HISS predicts that the (100) surface of LaRhGa3 (space group I4mm) (4.3 Å film) has an average DOS within approximately ±0.2 eV of the Fermi level of 0.818 states/eV per atom.
r²SCAN gives an atomically thin sheet of PtSSe (space group Cm) (2 layers) (remark: doubtful) an IP of 5.63 eV.
r²SCAN gives substitutional In on the Sn site (site 7 of 8) in Sn₈Ge₃Si₅ (space group Pm) (1 in 16) a substitutional energy of 0.00 eV.
HISS gives a (110) surface slab of Ca₃SnSe₄ (about 12 Å thick ({100} on the underlying cubic axes)) an IP of 4.31 eV.
r²SCAN predicts that PtPdGe₂ (space group Pmn2₁) has an incompressibility of 148 GPa.
GGA-PBEsol predicts that a (112̄0) surface slab of RbCrVCl₆ (about 9 Å thick, with F for the outermost Cl) has a largest on-site spin moment of 3.028 Bohr magnetons.
GGA-PBEsol gives the (100) surface of PdTl₂Br₂Cl₄ (space group I4/mmm) (13.9 Å film) an IP of 6.83 eV.
r²SCAN gives substitutional vanadium on the Ti site in K₂TiO₃ (space group Cmcm) (1 in 6) a substitutional energy of 1.91 eV.
PET-MAD-S 1.6 (machine-learned potential) gives Hf₁₂Ir₃Pt (space group Fm3̄) a volume of 19.2 Å³ per atom.
HSE gives WCrB (space group Immm) an average DOS within approximately ±0.4 eV of the Fermi level of 0.384 states/eV per atom.
HSE predicts that substitutional In on the Nb site in NbPt₂ (space group Immm) (1 in 9) has an average DOS within approximately ±0.4 eV of the Fermi level of 0.451 states/eV per atom.
r²SCAN predicts that NbMoAl2 (space group P4mm) has an incompressibility of 156 GPa.
r²SCAN+rVV10 gives the (110) surface of Zr₂Ni₂In (space group Cmmm) (11.3 Å film) a work function of 3.77 eV.
r²SCAN+rVV10 predicts that substitutional Fe on the Pd site (site 1 of 3) in Pd₃CuSe₆ (space group R3) (1 in 12) (remark: doubtful) has a substitutional energy of 0.55 eV.
r²SCAN+SOC predicts that RuZn₂Si (space group P6₃/mmc) has a formation energy from the elements of -0.26 eV atom⁻¹.
vdW-DF-cx predicts that a neutral Ge-site vacancy in Si₄C₃Ge (space group Amm2) (32-atom cell, from the pure elements) (remark: doubtful: it includes the strain energy of another functional's geometry) has an energy of formation of -0.79 eV.
PET-OMat-S (machine-learned potential) gives Ca₂Ru₄B₂SnSi₃ (space group I4mm) a transverse wave speed cT in a polycrystalline solid of 3.617 km s⁻¹ and a ΘD (elastic) of 474.1 K.
vdW-DF3-opt1 gives the (100) surface of TiBi₂ (space group Fddd) (8.6 Å film) a work function of 4.39 eV.
GGA-PBEsol gives substitutional In on the Mg site in MgGa (space group Cmcm) (1 in 12) a substitutional energy of 0.37 eV.
r²SCAN predicts that MgGa₆Al (space group P4/mmm) has an average DOS within approximately ±0.4 eV of the Fermi level of 0.350 states/eV per atom.
HISS+SOC gives the (110) surface of Cs2Ga2As2O (space group C2/m) (3.8 Å film) an IP of 3.63 eV.
GGA-PBEsol predicts that Sc₂Cu₂Bi (space group P4/mbm) has a stiffness matrix element C33 of 118.8 GPa, a stiffness matrix element C44 of 51.66 GPa, a Poisson's ratio (Voigt–Reuss–Hill average) of 0.284, a polycrystalline longitudinal sound velocity of 4.423 km s⁻¹, a transverse wave speed cT in a polycrystalline solid of 2.428 km s⁻¹ and a ΘD (elastic) of 305.0 K.
OFR2 predicts that substitutional Ta on the W site in TiW₂NbSe₈ (space group P6̄m2) (1 in 8) (remark: doubtful: it includes the strain energy of another functional's geometry) has a substitutional energy of -0.82 eV.
r²SCAN gives neutral antisite Ti on the Hf sublattice in HfTi₄N₄ (space group I4/m) (36-atom cell, from the pure elements) an energy of formation of -0.26 eV.
HSE gives V₂Ni₃ (space group Cmcm) a calculated band gap of 0.00 eV.
SevenNet-0 (machine-learned potential) predicts that Ag₂ZnF₅ (space group Cmcm) has a formation energy from the elements of -1.49 eV atom⁻¹.
HISS gives the (110) surface of Hg2As3Br (space group C2/c) (12.1 Å film) (remark: doubtful: it includes the strain energy of another functional's geometry) a surface energy σ of 0.24 J/m².
GGA-PBEsol predicts that the (110) surface of YPtPdIn (space group F4̄3m) (7.1 Å film) has a work function of 3.80 eV.
SG4 predicts that PbSn3Te4 (space group Cmmm) has a volume of 31.2 Å³ per atom.
PBEsol+SOC gives a neutral vanadium-site vacancy in SrV₂O₅ (space group P2₁/m) (32-atom cell) (remark: doubtful: the run may have ended in a false, metastable or unconverged electronic or spin state) a total spin moment ms of the cell of 1 Bohr magnetons and a largest on-site spin moment of 0.826 Bohr magnetons.
r²SCAN gives the (110) surface of TiTaNbRu3 (space group P4mm) (6.5 Å film) a work function of 4.55 eV.
HSE gives the (001) surface of Ag2SbF8 (space group C2/m) (8.8 Å film) (remark: doubtful: it includes the strain energy of another functional's geometry) a surface energy σ of 0.06 J/m².